Compound & Symmetry & Method & Electron effective mass [electron masses] \\
\hline
CdI2-type magnesium chloride & - & r²SCAN+rVV10 & 0.38 \\
Li$_8$CoO$_6$ & No. 185 & r²SCAN+U & 41.00 \\
CaMn$_2$O$_4$ & No. 11 & r²SCAN+U & 2.20 \\
C8H7BF3K & Pca21 & r²SCAN+rVV10 & 3.70 \\